Calculated properties

SnGe6As2 in No. 164 by r2SCAN+rVV10 → magnetic moment per atom 0.00 μB per atom
LiCu3AlSbO6 in No. 15 by r2SCAN meta-GGA → magnetic moment per atom 0.00 μB per atom
Gd2GaHf3N3 in C2/m by r2SCAN meta-GGA (remark: the magnetic order is undecided) → magnetic moment per atom 0.00 μB per atom
BaSrCdMoO6 in No. 148 by r2SCAN+rVV10 → magnetic moment per atom 0.00 μB per atom
AlTi3O8 in No. 115 by r2SCAN+U (remark: the magnetic order is undecided) → magnetic moment per atom 0.08 μB per atom
Ni6IrZn3Al2 in P1 by r2SCAN meta-GGA → magnetic moment per atom 0.00 μB per atom
Ca5Pd2Ga in No. 140 by r2SCAN meta-GGA → magnetic moment per atom 0.00 μB per atom
Tl3Ga3(TeO6)(AsO4)2 in No. 150 by HSE06 hybrid DFT → magnetic moment per atom 0.00 μB per atom
ordered Ba1.5Sr0.5Si in No. 11 by DFT (PBEsol) → magnetic moment per atom 0.00 μB per atom
Zr3Pb2C2 in No. 166 by DFT (PBEsol) → magnetic moment per atom 0.00 μB per atom
Ca4Mg2RuO4 in No. 139 by r2SCAN+rVV10 (remark: the magnetic order is undecided) → magnetic moment per atom 0.01 μB per atom
Hf2Zr2Hg2C3 in No. 164 by r2SCAN meta-GGA → magnetic moment per atom 0.00 μB per atom
Ba4RuO5 in No. 71 by SCAN (remark: the magnetic order is undecided) → magnetic moment per atom 0.20 μB per atom
Tl2HfO3 in No. 63 by DFT (PBEsol) → magnetic moment per atom 0.00 μB per atom
Cs2Be17NiHf18Te18 in No. 5 by r2SCAN+rVV10 → magnetic moment per atom 0.00 μB per atom
Ag2FeO4 in No. 227 by r2SCAN meta-GGA → magnetic moment per atom 0.00 μB per atom